Simulation summary

Calculations on a single adsorbed manganese atom on (0001)-oriented ruthenium strained 3% in biaxial tension with r2SCAN+rVV10 (remark: the program warned about an electronic state) yield a distance to the closest Ru atom at the transition state for the easiest surface hop of 2.49 angstrom, a z<sub>TS</sub> − z<sub>top</sub>(clean) for the lowest-barrier hop of 1.97 angstrom, a Bader partial charge at the lowest-barrier hop's transition state of 0.57 e and an adatom spin moment magnitude (Hirshfeld) at the lowest-barrier hopping saddle point of 4.56 Bohr magnetons.

Calculations on a single Co adatom on a single pseudomorphic layer of Ru on Pt(111) with PBEsol (remark: the added element's arrangement is assumed) yield a d<sub>min</sub>(adatom–Ru) at the lowest-energy adsorption site of 2.28 angstrom, a vertical distance above the outermost atom of the clean surface, at the minimum-energy site of 1.36 angstrom, a net Bader charge at the lowest-energy adsorption site of 0.10 e and an absolute Hirshfeld spin moment of the adatom at its most stable site of 1.03 Bohr magnetons.

Calculations on an individual Ta atom on an uncovered RuAl(110) substrate with rev-vdW-DF2 yield a distance to the closest Ru atom at the transition state for the easiest surface hop of 2.25 angstrom, a z<sub>TS</sub> − z<sub>top</sub>(clean) for the lowest-barrier hop of 1.74 angstrom, a Bader partial charge at the lowest-barrier hop's transition state of 0.24 e and an adatom spin moment magnitude (Hirshfeld) at the lowest-barrier hopping saddle point of 0.00 Bohr magnetons.